Calculated properties

Calculations on triclinic C12H14Cl8N2Sb2 (P-1, no. 2) with r2SCAN+rVV10 yield a main component V_zz of the EFG tensor at N of -1.79 ×10²¹ V/m², a quadrupole asymmetry parameter for nitrogen of 0.07, a N NQCC (absolute value) of 0.883 MHz, a highest NQR transition frequency for N of 0.678 MHz, a main component V_zz of the EFG tensor at Sb of -14.2 ×10²¹ V/m² and a quadrupole asymmetry parameter for antimony of 0.16.
With r2SCAN+rVV10, we obtain for triclinic C10H14MnN4O8 (P-1, no. 2) a heat of formation of -0.55 eV atom⁻¹.